Computed values

Crystal & Symmetry & System & Functional & Remark & Result \\
\hline
TiPdO$_4$ & I4$_1$md, tetragonal & spin-unpolarized & DFT-r2SCAN & - & D$_{calc}$ 5.72 g cm⁻³; cohesive energy 5.22 eV per atom \\
wurtz-kesterite copper zinc germanium sulfide(110) surface & - & - & DFT-r2SCAN & may be polar & specific surface energy 0.39 J m⁻² \\
Ta$_2$TiO$_7$ & Cm, monoclinic & - & r2SCAN+rVV10 & - & D$_{calc}$ 6.54 g cm⁻³; energy above the lowest-energy combination of other phases 30 meV atom⁻¹; cohesive energy 7.33 eV per atom \\
NiZnP2 & Cmcm & - & DFT-r2SCAN & - & net spin moment 0.00 μ_B/atom \\
ScGeNbO$_6$ & P$\bar{1}$, triclinic & - & DFT-r2SCAN & - & theoretical VBM–CBM gap 3.26 eV \\
Ni$_2$Cr$_3$C & P4$_1$32, cubic & double counting: fixed, bands: r2scan, kelvin: 600 & r2SCAN+DMFT at 600 K with a fixed double counting, paramagnetic & - & DMFT bandgap E$_g$ in the PM phase 0.0 eV; DMFT mass renormalization 1.44; coefficient of the T-linear electronic heat capacity per formula unit in DMFT 24.1 mJ/(mol K²); largest long-lived local moment along one axis in paramagnetic DMFT 0.35 Bohr magnetons; largest equal-time local moment along one axis in DMFT 2.03 Bohr magnetons \\
nickel tellurite (NiTeO$_3$) & Pnma, orthorhombic & - & DFT-r2SCAN & - & D$_{calc}$ 6.71 g cm⁻³; energy above the lowest-energy combination of other phases 44 meV atom⁻¹; cohesive energy 4.18 eV per atom \\
ZrTiGe2N5 & C2/m & - & DFT-r2SCAN & - & formation enthalpy -0.91 eV per atom \\
MoZrBa$_2$O$_6$ & P4/mmm, tetragonal & - & DFT-HSE06 & - & D$_{calc}$ 6.61 g cm⁻³; energy above the lowest-energy combination of other phases 11 meV atom⁻¹ \\
WKO$_3$(310) surface & Pm$\bar{3}$m, cubic & - & DFT-r2SCAN & - & specific surface energy 1.18 J m⁻² \\
Ag2Zn2SiO5 & P-1 & - & DFT-r2SCAN & - & net spin moment 0.00 μ_B/atom \\
MoNiO$_3$ & R3c, rhombohedral & - & r2SCAN+U & - & theoretical VBM–CBM gap 0.45 eV \\
HgBaGe$_2$O$_6$ & P$\bar{1}$, triclinic & - & DFT-r2SCAN & - & formation enthalpy -1.89 eV per atom \\
Au2InSn2Si3 & P3m1 & - & DFT-r2SCAN & - & formation enthalpy 0.09 eV per atom \\
Ti2V3P5 & P-6m2 & - & r2SCAN+rVV10 & - & formation enthalpy -1.07 eV per atom \\
AgNOF$_4$ & P2$_1$/c, monoclinic & - & DFT-r2SCAN & - & theoretical minimum direct energy gap 2.08 eV \\
Nb2VMn3 & R-3m & (01-15) surface & DFT-r2SCAN & - & specific surface energy 2.54 J m⁻² \\
Hf$_3$P$_4$ & P6$_3$mc, hexagonal & - & r2SCAN+rVV10 & - & formation enthalpy -1.15 eV per atom \\
ordered CuTe$_{0.2}$S$_{0.8}$ & P$\bar{3}$m1, trigonal & - & HSE06+D3 & - & net spin moment 0.02 μ_B/atom \\
MnCdGeO$_4$ & Pnma, orthorhombic & - & r2SCAN+U+rVV10 & - & K$_0$ 131 GPa \\
Cu$_5$O$_4$ & Cmmm, orthorhombic & - & r2SCAN+U & - & formation enthalpy -0.68 eV per atom \\
Zr$_2$Te$_3$F$_2$ & P$\bar{6}$m2, hexagonal & - & r2SCAN+rVV10 & - & theoretical minimum direct energy gap 0.46 eV \\
ScBeON(210) surface & Pca2$_1$, orthorhombic & - & DFT-r2SCAN & - & specific surface energy 1.32 J m⁻² \\
MgAl3GeN5 & P21 & - & DFT-r2SCAN & - & V/N 10.9 Å³ per atom \\